B atom in an interstitial site at the Σ11 (113) symmetric tilt grain boundary with tilt axis [1-10] in fluorite CoSi2, Γ = 1/0.94 atoms/nm²
functional: r²SCAN
remark: not checked against measurements; the host has moments that may be an artifact; the fracture surfaces are metastable
Rice-Wang ΔW_sep per solute, most favorable free-surface site on either side of the fracture (< 0 embrittling): -0.50 eV
change in work of separation per unit area (solute at its most stable site on either fracture surface): -0.09 J/m2
surface segregation energy from an interstitial site in bulk CoSi2, solute at its most stable site on either fracture surface (negative if bound): -2.07 eV

interstitial H at the coincidence interface of Si-terminated CoSi2(111) with bcc Ta(110), one solute atom per 1.22 nm², matched at 5:8 surface cells, rotated by 24.7°, Ta strained by 0.5% and -1.5%
functional: r²SCAN
remark: this method missed its lab check; an idealized interface, with no sites tried inside the Ta; the conductor would break within itself first
ΔW_sep per solute atom (Rice-Wang), solute on the Ta fracture surface, negative for embrittlement: -0.75 eV
W_sep(segregated) − W_sep(clean), solute on the Ta free surface: -0.10 J/m2